formula, space group, theory, result
KO₂, Immm, DFT-r2SCAN, magnetic polarization J 0.23 T
Ca3AuGa3Ge2, P-62m, DFT-r2SCAN, reflectance at 450 nm 59 %; reflectance at 550 nm 62 %; reflectance at 633 nm 57 %; reflectance at 650 nm 57 %